DFT results

Formula	System	Method	Remark	Activation energy of the vacancy hop relative to Ni's own (barrier difference less binding) [eV]
tungsten in place of an nickel atom in amorphous Ni55W45	averaged over the different sites	RPBE on r2SCAN geometries	the same calculation in r2SCAN missed its lab check; a learned potential made the glass; only 1 site gave a value; sites were chosen for an easy hop of the host's atom	-0.15
tantalum in place of an nickel atom in amorphous Ni50Zr50	averaged over the different sites	PBEsol on r2SCAN geometries	the same calculation in r2SCAN missed its lab check; a learned potential made the glass; only 1 site gave a value; sites were chosen for an easy hop of the host's atom	-0.07